First-principles data

C5H7Cl2NO2 (space group P21/c) by r2SCAN+rVV10 -> ⟨q_Bader⟩(C) 0.38 e, ⟨q_Bader⟩(H) 0.40 e, ⟨q_Bader⟩(O) -1.24 e, ⟨q_Bader⟩(N) -1.36 e, ⟨q_Bader⟩(Cl) -0.44 e
KTlZrTe3 (space group P21/m) by r2SCAN+rVV10 -> ⟨q_Bader⟩(K) 0.79 e, ⟨q_Bader⟩(Tl) 0.45 e, ⟨q_Bader⟩(Zr) 1.81 e, ⟨q_Bader⟩(Te) -1.02 e
Sc3Au2Ga4 (space group C2/m) by r2SCAN -> ⟨q_Bader⟩(Sc) 1.57 e, ⟨q_Bader⟩(Au) -1.56 e, ⟨q_Bader⟩(Ga) -0.40 e
La4AsS3 (space group Pm-3m) by r2SCAN+rVV10 -> ⟨q_Bader⟩(La) 1.60 e, ⟨q_Bader⟩(As) -1.80 e, ⟨q_Bader⟩(S) -1.54 e
nitryl tetranitratoaurate (space group P21/c) by r2SCAN+rVV10 -> ⟨q_Bader⟩(Au) 1.32 e, ⟨q_Bader⟩(N) 0.92 e, ⟨q_Bader⟩(O) -0.42 e
Fr2Np2O7 (space group C2/m) by r2SCAN+U -> ⟨q_Bader⟩(Fr) 0.91 e, ⟨q_Bader⟩(Np) 2.84 e, ⟨q_Bader⟩(O) -1.07 e
Sr2ScSnO6 (space group Fm-3m) by r2SCAN -> ⟨q_Bader⟩(Sr) 1.65 e, ⟨q_Bader⟩(Sc) 2.09 e, ⟨q_Bader⟩(Sn) 2.59 e, ⟨q_Bader⟩(O) -1.33 e
Ag4GeTe4 (space group Cmcm) by r2SCAN+rVV10 -> ⟨q_Bader⟩(Ag) 0.17 e, ⟨q_Bader⟩(Ge) 0.45 e, ⟨q_Bader⟩(Te) -0.28 e